First-principles data

Crystal; Space group; Case; Theory; ΔE_ads of undissociated H2 (relaxed and computed with an ML potential) [eV]
AlB2-type hafnium diboride; P6/mmm; (10-11)-oriented surface; PET-MAD; -0.60